DFT results

Compound, Symmetry, Case, Theory, Remark, Surface energy per unit area [J m⁻²]
CsMnBr3 (cesium manganese bromide), P63/mmc, "(10-10) surface, 6.5 Å thick film", HSE06, not the ground state, 0.1
Hf2CuGe, P21/m, "(010) surface, 7.5 Å film", r2SCAN, -, 2.1
TiMo8(100) surface, C2/m, 6.0 Å thick film, r2SCAN, -, 3.3
In2Al3P2As3, C2, "(100) surface, 18.2 Å film", PBEsol, -, 1.0
Ag3In(100) surface, Pmmn, 4.7 Å thick film, r2SCAN, -, 0.7
MnFe7(100) surface, I4/mmm, 9.9 Å thick film, MACE-MPA-0 (machine-learned potential), -, 2.5
CaSn2Te3, Immm, "(010) surface, 9.4 Å film", HSE06, -, 0.3
Y2CoZn(110) surface, Fm-3m, 12.0 Å thick film, SCAN+rVV10, doubtful: it includes the strain energy of another functional's geometry, 1.4
Rb2TlBr3(001) surface, Immm, 14.3 Å thick film, PET-OMat-S (machine-learned potential), -, 0.2
SrPt2In3, Cmcm, "(110) surface, 6.7 Å film", r²SCAN+SOC, doubtful: it includes the strain energy of another functional's geometry, 0.7
Cd2Zn3S4Se(100) surface, Imm2, 5.9 Å thick film, HSE06, -, 0.4
CuTiGe(11-20) surface, P63mc, 6.1 Å thick film, PET-OMAD-S (machine-learned potential), -, 1.8
CaCuIn(10-10) surface, P-62m, 19.1 Å thick film, PET-OMat-S (machine-learned potential), -, 0.8
Co5Al(10-10) surface, P-62m, 14.9 Å thick film, PBEsol, -, 2.9
Zr2ZnSi(010) surface, Amm2, 7.6 Å thick film, PBEsol, -, 2.3
Ti4CN3(010) surface, P2/c, 12.0 Å thick film, MACE-MPA-0 (machine-learned potential), -, 2.7
NaCrSe2, R3m, "(11-20) surface, 3.7 Å film", LDA, doubtful: it includes the strain energy of another functional's geometry, 0.6
TaVRuAl(110) surface, F-43m, 4.4 Å thick film, PBEsol, -, 2.5
IrTe5(010) surface, C2/m, 4.1 Å thick film, LDA, doubtful: it includes the strain energy of another functional's geometry, 0.6
MgHf5Ir6(001) surface, Immm, 13.0 Å thick film, PET-OMat-S (machine-learned potential), -, 1.8
CuPt-ordered In0.5Ga0.5Sb(11-20) surface, -, 4.5 Å thick film, PBEsol, -, 0.4
Cu2CoBr4, I-42m, "(101) surface, 9.9 Å film", r2SCAN, -, 0.1
Mg3Y2Cu(10-10) surface, P63/mmc, 10.2 Å thick film, SevenNet-0 (machine-learned potential), -, 0.6
L12 Pt3Sn, Pm-3m, "(111) surface, 11.6 Å film", r2SCAN, -, 1.4